Compound	System	Method	Remark	E_seg vs. substitutional solute in bulk NiAl (E_seg < 0: segregation favored) [eV]
W substituting for Ni at the Σ3 (112)[1-10] symmetric tilt grain boundary in NiAl with the CsCl structure	substitutional at the most compressed Ni site, one solute per 0.80 nm²	r²SCAN	not checked against measurements	-0.04